formula & system & theory & remark & stable charge state at the VBM of amorphous InGaZnO$_{4}$ [e] & stable charge q with the Fermi energy at the amorphous InGaZnO$_{4}$ conduction-band edge [e] \\
\hline
V_O defect in the interface region of a-SiO$_{2}$ on a-InGaZnO$_{4}$, interface model 2 & 0.5 Å into the amorphous InGaZnO4 from interface 1 & HISS & one site in one model; shallow levels aren't counted; includes a wider rearrangement of the stack; a lower structure may be missing & 2 & 0.00 \\